Experimentally, FeCl2 (R-3m) has a formation enthalpy of -1.181 eV/atom (lawrencite, 298 K). hybrid DFT (HSE06) predicts that lawrencite (iron dichloride) (space group R3̄m) has a formation energy of -1.31 eV per atom.
BLYP gives cubic boron monoarsenide a formation energy of 0.03 eV per atom.
Measurements on CdSiAs2 (I-42d) find a formation enthalpy of -74.5 kJ/mol. revPBE gives chalcopyrite cadmium silicon diarsenide a formation energy of -0.11 eV per atom.
DFT-PBE gives Sc₅Sn₃ (space group P6₃/mcm) a formation energy of -0.68 eV per atom.